Calculated properties

| Compound | Space group | System | Functional | Result |
|---|---|---|---|---|
| (11-20)-oriented Ge2SiC surface | #156 | 3.5 Å thick film | DFT-PBEsol | average distance from each atom to its closest neighbor 2.019 Å; film thickness (nucleus to nucleus) 2.881 Å; min. internuclear distance 1.762 Å |
| (110)-oriented sphalerite-type cadmium selenide surface | - | 10.8 Å thick film | DFT-PBEsol | average distance from each atom to its closest neighbor 2.600 Å; film thickness (nucleus to nucleus) 8.993 Å; min. internuclear distance 2.575 Å |
| orthorhombic germanium monosulfide | #62 | 2D sheet, 2 monolayers | rev-vdW-DF2 | average distance from each atom to its closest neighbor 2.434 Å; height difference Δz between the highest and lowest atoms 7.902 Å; average spacing between adjacent layers 5.285 Å |
| Bi2O2Se | I4/mmm | (101) surface, 7.5 Å film | DFT-PBE | average distance from each atom to its closest neighbor 2.328 Å; film thickness (nucleus to nucleus) 5.869 Å; min. internuclear distance 2.172 Å |
| (100)-oriented Zn3O2S surface | #44 | 6.9 Å thick film | DFT-PBE | average distance from each atom to its closest neighbor 1.990 Å; film thickness (nucleus to nucleus) 6.187 Å; min. internuclear distance 1.877 Å |
| (11-20)-oriented ordered Cd0.4Zn0.6S0.6Te0.4 surface | #160 | 4.2 Å thick film | DFT-PBE | average distance from each atom to its closest neighbor 2.412 Å; film thickness (nucleus to nucleus) 3.252 Å; min. internuclear distance 2.267 Å |
| TlLuAsCl | #160 | 2D sheet, 1-layer-thick film | PBE+D3(BJ) | average distance from each atom to its closest neighbor 2.819 Å; height difference Δz between the highest and lowest atoms 4.964 Å; a-axis length 4.002 Å |
| diiron carbide (Fe2C) | #58 | (001) surface plane, 4.2 Å thick film | DFT-PBEsol | average distance from each atom to its closest neighbor 1.861 Å; film thickness (nucleus to nucleus) 2.940 Å; min. internuclear distance 1.833 Å |
| Fe-Co-Pd compound FeCoPd | #107 | (100) surface plane, 5.6 Å thick film | DFT-PBE | average distance from each atom to its closest neighbor 2.445 Å; film thickness (nucleus to nucleus) 4.136 Å; min. internuclear distance 2.344 Å |
| Cd2SSe | Pmc21 | (010) surface, 21.9 Å film | DFT-PBEsol | average distance from each atom to its closest neighbor 2.547 Å; film thickness (nucleus to nucleus) 19.97 Å; min. internuclear distance 2.509 Å |
| rock-salt NaBr | Fm-3m | (001) surface, 5.9 Å film | DFT-PBEsol | average distance from each atom to its closest neighbor 2.915 Å; film thickness (nucleus to nucleus) 3.117 Å; min. internuclear distance 2.915 Å |
| Cu-Sn compound Cu3Sn | #194 | (0001) surface plane, 4.2 Å thick film | DFT-r2SCAN | average distance from each atom to its closest neighbor 2.587 Å; film thickness (nucleus to nucleus) 2.468 Å; min. internuclear distance 2.525 Å |
| NbMoN2 (niobium molybdenum nitride) | #187 | (11-20) surface plane, 4.3 Å thick film | DFT-PBEsol | average distance from each atom to its closest neighbor 2.079 Å; film thickness (nucleus to nucleus) 2.751 Å; min. internuclear distance 2.038 Å |
| K-Mg-Bi compound KMgBi | - | (100)-cut slab, approximately 7 Å thick, indexed in the ordered unit cell, with Tl on the outermost K sites | DFT-PBEsol | average distance from each atom to its closest neighbor 3.020 Å; height difference Δz between the highest and lowest atoms 5.338 Å; shortest interatomic distance between a substituted site and the remainder of the film 3.348 Å |
| ordered PtCd0.5Zn0.5 | - | (110)-cut slab, thickness ≈ 8 Å, Ag substituted for the outermost Cd | DFT-PBEsol | average distance from each atom to its closest neighbor 2.619 Å; height difference Δz between the highest and lowest atoms 6.317 Å; shortest interatomic distance between a substituted site and the remainder of the film 2.885 Å |
| (001)-oriented epsilon-cobalt monosilicide surface | - | 11.0 Å thick film | DFT-r2SCAN | average distance from each atom to its closest neighbor 2.291 Å; film thickness (nucleus to nucleus) 9.475 Å; min. internuclear distance 2.269 Å |
| MgZn2S3 (magnesium zinc sulfide) | #8 | (010) surface plane, 11.5 Å thick film | DFT (LDA) | average distance from each atom to its closest neighbor 2.282 Å; film thickness (nucleus to nucleus) 9.865 Å; min. internuclear distance 2.218 Å |
| (11-20)-oriented TiGeCSi surface | #156 | 3.6 Å thick film | DFT-PBEsol | average distance from each atom to its closest neighbor 1.994 Å; film thickness (nucleus to nucleus) 3.092 Å; min. internuclear distance 1.818 Å |
| rutile ZnF2 | P42/mnm | (001) surface, 6.3 Å film | DFT-r2SCAN | average distance from each atom to its closest neighbor 1.924 Å; film thickness (nucleus to nucleus) 4.829 Å; min. internuclear distance 1.879 Å |
| Ni-Fe compound NiFe | - | (101)-cut slab, roughly 10 Å in thickness, a {111} face of the cubic parent, outermost iron substituted with manganese | DFT-PBE | average distance from each atom to its closest neighbor 2.479 Å; height difference Δz between the highest and lowest atoms 8.463 Å; shortest interatomic distance between a substituted site and the remainder of the film 2.523 Å |
| Mg-Au compound Mg5Au | #155 | (10-10) surface plane, 6.2 Å thick film | DFT-PBE | average distance from each atom to its closest neighbor 2.775 Å; film thickness (nucleus to nucleus) 5.321 Å; min. internuclear distance 2.646 Å |
| dhcp Co | P63/mmc | (0001) surface, 9.9 Å film | DFT-PBEsol | average distance from each atom to its closest neighbor 2.400 Å; film thickness (nucleus to nucleus) 7.850 Å; min. internuclear distance 2.388 Å |
| (010)-oriented ordered Sc0.8Al0.2N surface | #71 | 4.4 Å thick film | DFT-r2SCAN | average distance from each atom to its closest neighbor 2.101 Å; film thickness (nucleus to nucleus) 2.625 Å; min. internuclear distance 1.992 Å |
| PbSnO2 (lead tin oxide) | #160 | (11-20) surface plane, 7.6 Å thick film | DFT-PBE | average distance from each atom to its closest neighbor 2.127 Å; film thickness (nucleus to nucleus) 5.771 Å; min. internuclear distance 2.083 Å |